Calculations on HfZrMoPt [P4mm] with hybrid DFT (HSE06) yield a calculated energy band gap of 0.00 eV.
Calculations on CaBiAlO₄ [C2/m] with MACE-MPA-0+D3(BJ) (machine-learned potential) yield a V/N of 15.5 Å³/atom.
Calculations on ScInAl₂N₄ [P2/m] (at 2 GPa) with DFT-PBEsol yield a lowest zone-centre optic mode frequency (negative when imaginary) of 155.6 cm^-1, an average κL at room temperature of 15.44 W m-1 K-1 and an average κL at room temperature (isotopically pure) of 15.46 W m-1 K-1.
Calculations on W₃Si₄ [I4/mmm] (+3.38% shear strain between [110] and [001]) with MS0 yield a calculated energy band gap of 0.00 eV.
Calculations on HfS [I41md] with DFT (LDA) yield a lowest zone-centre optic mode frequency (negative when imaginary) of 129.7 cm^-1.
Calculations on Na3LiCl3Br [P4/mmm] with BEEF-vdW yield an electron band mass of 0.41 mₑ.
Calculations on ZnIn₂SnO₆ [R3] (+2.4% uniaxial strain along [0001], other dimensions held) with hybrid DFT (HSE06) yield a calculated smallest direct gap of 2.871 eV.
Calculations on Rh₄Sb₃AsSe₄ [R3] with r2SCAN+SOC yield a V/N of 19.5 Å³/atom.